According to r2SCAN+rVV10, the etch step (*N)2SiF2 + HF(g) → (*N)SiF3 + *NH (HF breaking the Si-N back bond, with a neighbouring group of the surface as the proton's relay; once the site has reacted with 1 HF; the site also has a dative bond to *NH) on amorphous Si3N4 functionalized with NH2 (4.3/nm²) and NH (4.3/nm²) (at the Si that starts bonded to F at 1.64, F at 1.68, N at 1.86, N at 1.96 and N at 1.97 Å, whose 1.86 Å bond breaks, 1.16 nm² cell) (remark: one patch of a glass that a learned potential made; one site of one small amorphous model; the surface is metastable, as it has a lower form) has a q_Hirshfeld(reacting F, TS) of -0.23 e.